The (112̄0) surface plane of MgSiN₂ (No. 160) (9.2 Å thick) was studied in PBEsol, where its mean nearest-neighbour (NN) spacing equals 1.769 Å, its z_max − z_min of the slab's atomic positions equals 8.342 Å and its separation of the closest pair of atoms equals 1.630 Å.